HSE06 run on Rb₄PI in R3̄m finished: elastic tensor component C33 = 11.30 GPa, elastic tensor component C44 = 4.68 GPa, Poisson's ratio (Voigt–Reuss–Hill average) = 0.272, longitudinal acoustic velocity (polycrystalline average) = 2.325 km s⁻¹, speed of sound (shear waves, polycrystal) = 1.301 km s⁻¹, Debye temperature (elastic) = 116.1 K
r2SCAN run on PbCrF₆ in R3̄, cell parameters taken from PbMoF₆ (remark: doubtful: it relaxed to a cell whose proportions differ from the given one's by over 8%) finished: frequency of the lowest Γ-point optical mode (negative values denote imaginary frequencies) = -39.05 cm-1
HSE06 run on MgGa₂Se₂Te₂ in P1 finished: calculated bandgap = 2.43 eV
PBEsol on HSE06 bands+SOC run on cubic Na₃Sb in Fm3̄m, ε_biax = +1.5% in the (001) plane finished: isotropic average of the electron mobility at T = 300 K = 780.8 cm²/Vs, mean μ_e in the strained plane at 300 K = 774.3 cm²/Vs, electron drift mobility at 300 K, perpendicular to the strain plane = 793.6 cm²/Vs, Tr(μ_h)/3 at T = 300 K = 22.57 cm²/Vs, mean μ_p within the strained plane at T = 300 K = 22.65 cm²/Vs, out-of-plane hole mobility at 300 K (normal to the strain plane) = 22.42 cm²/Vs
PBEsol run on RbGaH₄ in F4̄3m, cell parameters taken from CsGaH₄ (remark: without LO-TO splitting) finished: highest optical phonon frequency at Γ = 1776 cm-1
r2SCAN+rVV10 run on CdPbGeO₄ in Pmc2₁ finished: formation energy per atom = -1.09 eV per atom
PET-MAD-S 1.6 (machine-learned potential) run on ordered MgS₀.₂Te₀.₈ in R3m finished: Voigt–Reuss–Hill shear modulus = 13.66 GPa, VRH-averaged elastic modulus E = 36.56 GPa, elastic tensor component C11 = 59.60 GPa, elastic tensor component C12 = 26.99 GPa, elastic tensor component C13 = 24.65 GPa, elastic tensor component C33 = 68.00 GPa
PBEsol run on Sr3SnS4 in Pmm2, at 6 GPa finished: calculated direct gap E_g,dir = 0.368 eV